DFT results

Task: estimate the r2SCAN result for Y$_{3}$Ir$_{2}$AuIn$_{3}$ in P-62m, hexagonal.
Answer: 5s orbital population per In atom (occupied states) 1.2, In 5s-band center vs. E$_{F}$ (occupied states) -6.02 eV, 5p orbital population per In atom (occupied states) 2.2 and In 5p-band center vs. E$_{F}$ (occupied states) -2.80 eV